Simulation summary

At the PET-OMat-S (machine-learned potential) level, Ti5Mo3Al4N4 (space group P3m1) shows a formation enthalpy of -0.90 eV/atom. According to DFT-PBEsol, HgGePAs (space group Cc, No. 9) has a formation enthalpy of 0.01 eV/atom. At the DFT (r2SCAN) level, La2GaN3 (space group C2/c, No. 15) shows a formation enthalpy of -1.27 eV/atom. At the BLYP level, Sr4AgAu3Bi4 (space group P-43m, No. 215) shows a formation enthalpy of -0.79 eV/atom. At the hybrid DFT (HSE06) level, Hf2InC (space group R3m, No. 160) (remark: doubtful: it includes the strain energy of another functional's geometry) shows a formation enthalpy of -0.79 eV/atom. At the DFT (LDA) level, TiMoC (space group R3m) (remark: doubtful: it includes the strain energy of another functional's geometry) shows a formation enthalpy of -0.45 eV/atom. At the rVV10 level, Nb10SeO3 (space group Amm2, No. 38) shows a formation enthalpy of -0.86 eV/atom. According to vdW-DF2, NiCuAl2 (space group Fm-3m) (remark: doubtful: it includes the strain energy of another functional's geometry) has a formation enthalpy of -0.37 eV/atom. At the MS2 level, Cs2AgBiI4Br2 (space group I4/mmm) (remark: doubtful: it includes the strain energy of another functional's geometry) shows a formation enthalpy of -1.09 eV/atom. At the DFT (r2SCAN) level, ordered Ba0.5Sr1.5PdAg3Ga4 (space group Fmm2, No. 42) shows a formation enthalpy of -0.40 eV/atom. At the r2SCAN+rVV10 level, NbCr2SeS5 (space group Cm, No. 8) shows a formation enthalpy of -0.97 eV/atom. At the TM level, ordered Sn0.625Ge0.375O (space group Pmm2, No. 25) (remark: doubtful: it includes the strain energy of another functional's geometry) shows a formation enthalpy of -1.32 eV/atom.